{"compound": "HfTi₂PtAu₂Al₃", "space_group": "Amm2", "method": "DFT (PBEsol)", "calculated bandgap energy [eV]": 0.00}
{"compound": "Sr2PdO3", "space_group": "Immm", "system": "(001) surface, 12.7 Å film", "method": "DFT (PBEsol)", "conduction band minimum below the vacuum level [eV]": 2.53}
{"compound": "Sn6SiO8", "space_group": "I-4m2", "system": "Re substituting for Sn, 1 in 12", "method": "DD-RSH-CAM", "total magnetization of the cell [Bohr magnetons]": 1, "highest spin magnetic moment among all atomic sites [Bohr magnetons]": 1.024}
{"compound": "MgZnAl4O8", "space_group": "Amm2", "method": "v2-sregTM", "remark": "doubtful", "orientationally averaged effective hole mass (harmonic average) [m0]": 2.010}
{"compound": "AgCu₂Al₄", "space_group": "R3̄m", "system": "neutral silver vacancy, 28-atom simulation cell", "method": "DFT (LDA)", "D(E) averaged from about 0.4 eV below to about 0.4 eV above EF [states/eV per atom]": 0.290}
{"compound": "Mn₃Fe₆PdNi₂", "space_group": "P4mm", "system": "germanium-on-nickel substitution (next to 8 Fe and 4 Mn), 1 in every 8 substituted", "method": "DFT (PBEsol)", "remark": "doubtful: the cells may be in different spin or electronic states, so their differences needn't come from the stated change", "spin polarization near the Fermi level [%]": -0.30, "total magnetization of the cell [Bohr magnetons]": 48.19, "highest spin magnetic moment among all atomic sites [Bohr magnetons]": 2.372}
{"compound": "InAs", "space_group": "P42/mnm", "system": "neutral In interstitial, 32-atom cell, In-rich", "method": "PET-OMAD-S (machine-learned potential)", "defect formation enthalpy ΔHf [eV]": 1.07}
{"compound": "SrMg₄", "space_group": "I4/m", "system": "(110) surface, 15.2 Å thin film", "method": "DFT (PBEsol)", "D(E) averaged from about 0.2 eV below to about 0.2 eV above EF [states/eV per atom]": 0.633}
{"compound": "LaPt₄Pd", "space_group": "P6/mmm", "method": "DFT (r2SCAN)", "ΔEf [eV atom⁻¹]": -0.80}
{"compound": "Ca₃Al₄Sn₂", "space_group": "P31m", "system": "gallium-on-tin substitution, 1 in every 6 substituted", "method": "r2SCAN+SOC", "D(E) averaged from about 0.4 eV below to about 0.4 eV above EF [states/eV per atom]": 0.309}
{"compound": "VSiSb", "space_group": "P4/nmm", "system": "(100) surface, 3.5 Å film", "method": "r2SCAN+rVV10", "conduction band minimum below the vacuum level [eV]": 4.55}
{"compound": "Au₃Ag₂Sn₃", "space_group": "P6₃/mcm", "system": "(101̄1) surface, 11.2 Å thin film", "method": "DFT (PBEsol)", "D(E) averaged from about 0.2 eV below to about 0.2 eV above EF [states/eV per atom]": 0.359}
{"compound": "Ba2CaS3", "space_group": "Immm", "system": "(100) surface, 4.3 Å film", "method": "N12-SX", "calculated bandgap energy [eV]": 3.08}
{"compound": "MgBeZnTe₃", "space_group": "P3m1", "system": "(112̄0) surface, 10.6 Å thin film", "method": "DFT (LDA)", "conduction band minimum below the vacuum level [eV]": 3.65}
{"compound": "Au4ZnGe", "space_group": "Fddd", "system": "(100) surface, 9.4 Å film", "method": "hybrid DFT (HSE06)", "work function [eV]": 4.56}
{"compound": "UTcC₂", "space_group": "Pnma", "system": "(001) surface, 11.0 Å thin film", "method": "r2SCAN+D3(BJ)", "work function [eV]": 4.71}